We ran DFT (r2SCAN) on Ta<sub>7</sub>Li<sub>6</sub> in R-3m, #166 and found that its density of states N(E) averaged over approximately E<sub>F</sub> ± 0.4 eV is 0.755 states/eV per atom.
When HfNb<sub>3</sub>Co<sub>8</sub>Al<sub>4</sub> in Pm-3m, #221 is calculated with DFT (PBEsol), the density of states N(E) averaged over approximately E<sub>F</sub> ± 0.4 eV is 0.557 states/eV per atom, the spin polarisation in the vicinity of the Fermi level is 22.40 % and the highest spin moment of any atom is 0.887 μB.
When Mg2GdCu in I4/mmm is calculated with LDA+U, the density of states N(E) averaged over approximately E<sub>F</sub> ± 0.4 eV is 0.470 states/eV per atom and the highest spin moment of any atom is 7.034 μB.
When Ti<sub>5</sub>MoFe<sub>6</sub> in Immm, #71 (+2.4% axial strain in the [100] direction) is calculated with DFT (r2SCAN) (remark: doubtful), the density of states N(E) averaged over approximately E<sub>F</sub> ± 0.4 eV is 0.629 states/eV per atom, the spin polarisation in the vicinity of the Fermi level is 46.05 % and the highest spin moment of any atom is 1.246 μB.